Calculated properties

[r²SCAN+rVV10] pristine cubic TaN(100), distorted, reaction MoO2(acac)2 → C10H13MoO6* + H* (by C-H scission, on the surface's metal atoms; MoO2(acac)2 = bis(acetylacetonato)dioxomolybdenum), 1.54 nm² cell (remark: this method missed its lab check on barriers; a structure isn't fully relaxed; crowded by its periodic images; its electronic state is in doubt; other bonds change too; the ideal slab's distortion is peculiar to this cell): E_TS − E(separated reactants) = -7.63 eV
[rev-vdW-DF2//r²SCAN+rVV10] bare W(110) surface, reaction Hf(MeCp)2Me2 → Hf(MeCp)Me2* + MeCp* (Hf(MeCp)2Me2 = dimethylbis(methylcyclopentadienyl)hafnium) at a full inhibitor layer of butanethiol (bound by BuSH → C4H9S* + ½ H2; 6.1 per nm²), less one molecule per cell,, 1.48 nm² cell (remark: not checked against measurements; from a constrained structure, not a true saddle; the inhibitors move aside, over an unknown barrier; the reference layer relaxed to a lower form): E_TS − E(separated reactants) = 6.23 eV, E_a from the adsorbed state = 6.81 eV
[ωB97M-V//r²SCAN+rVV10] dried amorphous SiO₂ surface exposing strained Si sites (free OH density 1.4 nm⁻²), reaction O-H* + Hf(NMe2)4 → O-Hf(NMe2)3* + HNMe2 (Hf(NMe2)4 = tetrakis(dimethylamido)hafnium) at a full inhibitor layer of aniline (bound by aniline → C6H6N* + H*; 1.4 per nm²), 1.45 nm² cell (remark: not checked against measurements; from a constrained structure, not a true saddle; one patch of a glass that a learned potential made; the slab has a lower form): E_TS − E(separated reactants) = -1.11 eV, E_a from the adsorbed state = 0.98 eV
[RPBE//r²SCAN+rVV10] TiN(111), with a full layer of O in the places of the next N, and H on one O in three, carrying the product of O-H* + Ru(EtCp)2 → O-Ru(EtCp)* + EtCpH, reaction Ru(EtCp)* + H2 → RuH* + EtCpH, 0.93 nm² cell (remark: not checked against measurements; a lower path may exist; a structure isn't fully relaxed; its electronic state is in doubt; the precursor's own reaction is doubtful): E_TS − E(separated reactants) = 1.23 eV